DFT results

- ordered WS1.5Se0.5 (Cm), 2D sheet, 3L: PET-MAD-S 1.6+D3(BJ) (machine-learned potential) cleavage energy Ecl 0.6 J m-2
- W2HfMoS4Se4 (Pm), 2D sheet, 2L: PBE+D3(BJ) cleavage energy Ecl 0.6 J m-2
- ordered InSe0.5S0.5 (P-3m1), 2D sheet, 3L: PBE+D3(BJ) cleavage energy Ecl 0.3 J m-2
- ThTe3 (P21/m), 2D sheet, 1 layer thick: rVV10 cleavage energy Ecl 0.4 J m-2
- BN (P-6m2), 2D sheet, 1 layer thick: DFT-LDA cleavage energy Ecl 0.2 J m-2
- H2FeO2 (P-3m1), 2D sheet, 3L: rev-vdW-DF2 cleavage energy Ecl 0.5 J m-2
- CdI2-type MgI2, 2D sheet, 1 layer thick: PBE+D3(BJ) cleavage energy Ecl 0.2 J m-2
- HfSnS2Se2 (Pm), 2D sheet, 1 layer thick: PBE+D3(BJ) cleavage energy Ecl 0.3 J m-2
- TiAsI (P3m1), sheet, 2 layers: DFT-LDA cleavage energy Ecl 0.4 J m-2
- alpha-AgF2, 2D sheet, 2L: PBE+D3(BJ) cleavage energy Ecl 0.5 J m-2
- massicot (PbO), 2D sheet, 1 layer thick: r2SCAN+rVV10 cleavage energy Ecl 0.4 J m-2
- 1T-SnSe2 (P-3m1), 2D sheet, 2L: PBE+D3(BJ) cleavage energy Ecl 0.4 J m-2
- HfZrTiSe6 (Cm), 2D sheet, 1 layer thick: PBE+D3(BJ) cleavage energy Ecl 0.5 J m-2
- ordered W0.5Mo0.5S2 (C2/m), 2D sheet, 1 layer thick: PET-OMAD-S+D3(BJ) (machine-learned potential) cleavage energy Ecl 0.9 J m-2
- SnCuO2 (P4mm), sheet, 1 layer: r2SCAN+D3(BJ)-ATM cleavage energy Ecl 0.3 J m-2
- VNbS4 (Pm), 2D sheet, 2L: PBE+D3(BJ) cleavage energy Ecl 0.6 J m-2
- YCl3 (C2/m), sheet, 1 layer: PET-OMAD-S+D3(BJ) (machine-learned potential) cleavage energy Ecl 0.2 J m-2
- TiSnSe4 (C2/m), 2D sheet, 2L: DFT-LDA cleavage energy Ecl 0.2 J m-2
- Pt3Se4S2 (R3), 2D sheet, 1 layer thick: optB88-vdW cleavage energy Ecl 0.4 J m-2
- InSb3Se2Te4 (Pm), 2D sheet, 2L: PET-OMat-S+D3(BJ) (machine-learned potential) cleavage energy Ecl 0.4 J m-2
- In3AlGa2S3Se3 (Cm), sheet, 2 layers: PET-MAD-S 1.6+D3(BJ) (machine-learned potential) cleavage energy Ecl 0.3 J m-2
- BiSb3Se3Te3 (Cm), 2D sheet, 2L: SevenNet-l3i5+D3(BJ) (machine-learned potential) cleavage energy Ecl 0.4 J m-2
- Hf2ZrSe3Te3 (Cm), sheet, 1 layer: PBE+D3(BJ) cleavage energy Ecl 0.4 J m-2
- 3R-WS2 (R3m), sheet, 2 layers: rev-vdW-DF2 cleavage energy Ecl 0.4 J m-2